DFT results

Crystal & Symmetry & Functional & Result \\
\hline
Ti$_{4}$Nb$_{2}$Sn$_{3}$C$_{3}$ & #15 & DFT-r2SCAN & nearest neighbours (Ti–C) 2.13 Å; nearest neighbours (Nb–C) 2.15 Å; nearest neighbours (Ti–Sn) 2.95 Å \\
SrRhPdSnSb & #129 & DFT-r2SCAN & nearest neighbours (Rh–Sb) 2.63 Å; nearest neighbours (Pd–Sb) 2.66 Å; nearest neighbours (Pd–Sn) 2.73 Å; nearest neighbours (Sr–Pd) 3.43 Å \\
Ni$_{12}$AlSb$_{3}$ & #123 & DFT-r2SCAN & nearest neighbours (Ni–Al) 2.50 Å; nearest neighbours (Ni–Ni) 2.50 Å; nearest neighbours (Ni–Sb) 2.58 Å \\
Ga$_{4}$HCl$_{6}$ & #31 & r²SCAN+rVV10 & nearest neighbours (Ga–H) 1.54 Å; nearest neighbours (Ga–Cl) 2.21 Å \\
Ca$_{4}$Pt$_{4}$Ge$_{3}$ & #15 & DFT-r2SCAN & nearest neighbours (Pt–Ge) 2.47 Å; nearest neighbours (Ca–Pt) 2.93 Å \\
K$_{4}$Pa$_{3}$NpN$_{8}$ & #166 & DFT-r2SCAN & nearest neighbours (Np–N) 2.29 Å; nearest neighbours (Pa–N) 2.31 Å; nearest neighbours (K–N) 2.99 Å \\
Ti$_{2}$Mo$_{3}$Si$_{3}$ & #72 & DFT-r2SCAN & nearest neighbours (Mo–Mo) 2.47 Å; nearest neighbours (Si–Si) 2.47 Å; nearest neighbours (Mo–Si) 2.55 Å; nearest neighbours (Ti–Si) 2.57 Å \\
K2Na2NbW3O12 & Pmm2 & r²SCAN+U & nearest neighbours (W–O) 1.90 Å; nearest neighbours (Nb–O) 1.96 Å; nearest neighbours (Na–O) 2.68 Å; nearest neighbours (K–O) 2.78 Å \\
Hf$_{2}$Ti$_{3}$As$_{2}$ & #12 & DFT-r2SCAN & nearest neighbours (Ti–As) 2.56 Å; nearest neighbours (Hf–As) 2.76 Å \\
TiTaPt2 & P4/mmm & DFT-r2SCAN & nearest neighbours (Pt–Pt) 2.79 Å; nearest neighbours (Ti–Ta) 2.79 Å \\
Be$_{2}$PH & #6 & DFT-r2SCAN & nearest neighbours (Be–H) 1.43 Å; nearest neighbours (Be–P) 2.15 Å \\
iron digermanide (FeGe$_{2}$) & #225 & DFT-r2SCAN & nearest neighbours (Fe–Ge) 2.50 Å \\
K$_{3}$Na$_{3}$CaI$_{8}$ & #166 & r²SCAN+rVV10 & nearest neighbours (Ca–I) 3.16 Å; nearest neighbours (Na–I) 3.22 Å; nearest neighbours (K–I) 3.46 Å \\
CaGa$_{2}$SiO$_{6}$ & #15 & DFT-r2SCAN & nearest neighbours (Si–O) 1.61 Å; nearest neighbours (Ga–O) 1.82 Å; nearest neighbours (Ca–O) 2.32 Å \\
C$_{8}$H$_{5}$NO$_{5}$ & #14 & r²SCAN+rVV10 & nearest neighbours (C–H) 1.08 Å; nearest neighbours (C–O) 1.22 Å; nearest neighbours (O–N) 1.23 Å; nearest neighbours (C–C) 1.37 Å \\
CoRh$_{4}$Ir$_{5}$ & #123 & DFT-r2SCAN & nearest neighbours (Co–Ir) 2.59 Å; nearest neighbours (Ir–Ir) 2.69 Å; nearest neighbours (Rh–Rh) 2.69 Å \\